First-principles data

Ge5 Se4 Te1 (space group I4/mmm, tetragonal) by PET-OMat-S (machine-learned potential) => lowest zone-center optical phonon frequency (negative if imaginary) -108.3 cm^-1
Al6 Cu2 Ir1 Pt1 (space group P3m1, trigonal) by MACE-MPA-0 (machine-learned potential) => lowest zone-center optical phonon frequency (negative if imaginary) 64.48 cm^-1
Cd5 Hg1 Se4 Te2 (space group P3m1, trigonal) by SOGGA => lowest zone-center optical phonon frequency (negative if imaginary) 18.68 cm^-1
C1 O8 Rb3 V1 (space group Cm, monoclinic) by PET-MAD-S 1.6 (machine-learned potential) => lowest zone-center optical phonon frequency (negative if imaginary) 57.55 cm^-1
Cu2 Mg1 N4 W1 (space group I-42m, tetragonal) by PET-MAD-S 1.6 (machine-learned potential) => lowest zone-center optical phonon frequency (negative if imaginary) 129.2 cm^-1
As1 P3 S8 Se8 Tl4 (space group C2, monoclinic) by PET-OMat-S (machine-learned potential) => lowest zone-center optical phonon frequency (negative if imaginary) 26.33 cm^-1
C6H16Al2Cl4N2 (space group P-1, triclinic) by r²SCAN+D3(BJ) => lowest zone-center optical phonon frequency (negative if imaginary) 45.70 cm^-1
Co2 Cu1 Pd5 (space group I4/mmm, tetragonal) by MACE-MPA-0 (machine-learned potential) => lowest zone-center optical phonon frequency (negative if imaginary) 41.99 cm^-1
Be5STe4 (space group Imm2) by GGA-PBEsol => lowest zone-center optical phonon frequency (negative if imaginary) 68.49 cm^-1
Cs2 O8 S2 Sr1 (space group R-3m, rhombohedral) by SevenNet-l3i5 (machine-learned potential) => lowest zone-center optical phonon frequency (negative if imaginary) -48.57 cm^-1
Au2 Co1 Sn2 (space group P3m1, trigonal) by GGA-PBEsol => lowest zone-center optical phonon frequency (negative if imaginary) 64.72 cm^-1
Au1 Rh2 Y3 (space group P4/mmm, tetragonal) by GGA-PBEsol => lowest zone-center optical phonon frequency (negative if imaginary) 53.12 cm^-1
Cu1 Ga2 P1 Se2 (space group I-4m2, tetragonal) by GGA-PBEsol => lowest zone-center optical phonon frequency (negative if imaginary) 59.86 cm^-1
Ag2 Sn1 Te4 Ti1 (space group Fmm2, orthorhombic) by GGA-PBEsol => lowest zone-center optical phonon frequency (negative if imaginary) 18.92 cm^-1
K1 Nb2 O6 Y1 (space group I-42m, tetragonal) by SevenNet-l3i5 (machine-learned potential) => lowest zone-center optical phonon frequency (negative if imaginary) -144.2 cm^-1
RbCdCO3H (space group P-6m2, hexagonal) by GGA-PBEsol => lowest zone-center optical phonon frequency (negative if imaginary) -229.8 cm^-1
Sc2MnGeO6 (space group R3) by PET-OMat-S (machine-learned potential) => lowest zone-center optical phonon frequency (negative if imaginary) 145.4 cm^-1
Al3 As2 Cu1 Se2 (space group P-4m2, tetragonal) by PET-OMat-S (machine-learned potential) => lowest zone-center optical phonon frequency (negative if imaginary) 60.79 cm^-1
Ge1 O8 Si1 Ti2 (space group Pmma, orthorhombic) by SevenNet-0 (machine-learned potential) => lowest zone-center optical phonon frequency (negative if imaginary) 79.31 cm^-1
Ag3 Ni12 Pd1 (space group P4/mmm, tetragonal) by GGA-PBEsol => lowest zone-center optical phonon frequency (negative if imaginary) 73.14 cm^-1
C4H10Cl2N6O4Zn (space group P21/c) by GGA-PBEsol => lowest zone-center optical phonon frequency (negative if imaginary) 33.76 cm^-1, relative permittivity ε_r (electronic contribution, averaged over directions) 2.795, static refractive index n(0) averaged over directions 1.672
lead nickelate (space group Pm-3m, cubic) by MACE-MPA-0 (machine-learned potential) => lowest zone-center optical phonon frequency (negative if imaginary) -110.9 cm^-1
Ag1 Cu4 S4 (space group P-3m1, trigonal) by PET-OMat-S (machine-learned potential) => lowest zone-center optical phonon frequency (negative if imaginary) 31.57 cm^-1
Ge4 Pt1 (space group P3121, trigonal) by SevenNet-0 (machine-learned potential) => lowest zone-center optical phonon frequency (negative if imaginary) 53.34 cm^-1
HfCr3Al2C2 (space group P3m1) by HSE => lowest zone-center optical phonon frequency (negative if imaginary) 92.61 cm^-1
GdMnTiSn2 (space group I-4m2) by MACE-MPA-0 (machine-learned potential) (remark: not the ground state) => lowest zone-center optical phonon frequency (negative if imaginary) 71.70 cm^-1
MoInO4 (space group Cmmm) by MACE-MPA-0 (machine-learned potential) => lowest zone-center optical phonon frequency (negative if imaginary) 91.76 cm^-1
Cu2 S2 Sn1 Te1 (space group Imm2, orthorhombic) by GGA-PBEsol => lowest zone-center optical phonon frequency (negative if imaginary) 54.98 cm^-1
Ni4FeGa5 (space group P4/mmm) by PET-OMat-S (machine-learned potential) => lowest zone-center optical phonon frequency (negative if imaginary) 65.97 cm^-1
In1 Sb2 Sn1 (space group P4/mmm, tetragonal) by GGA-PBEsol => lowest zone-center optical phonon frequency (negative if imaginary) 16.74 cm^-1
Cd1 Cl6 Rh1 (space group R-3, rhombohedral) by SevenNet-0 (machine-learned potential) => lowest zone-center optical phonon frequency (negative if imaginary) 48.83 cm^-1
copper antimony ditelluride (space group Cmmm, orthorhombic) by PET-MAD-S 1.6 (machine-learned potential) => lowest zone-center optical phonon frequency (negative if imaginary) -42.25 cm^-1